First-principles data

second activated complex formed as H3PO4 splits the aluminum–oxygen bond of Al(OH)F(H2O)-OAl(OH)2(H2O) (a cluster mimicking Al2O3) in aqueous solution, 3 further explicit waters, etchant at 1 mol/L, a path on which the metal first binds the new group; at this point: Al-O breaks | ωB97M-V/SMD//B3LYP-D4 | Al-O WBO (bond to leaving group) 0.07 | partial charge on the central Al from IAO population analysis 1.54 e | intrinsic atomic orbital (IAO) charge of the departing oxygen -0.89 e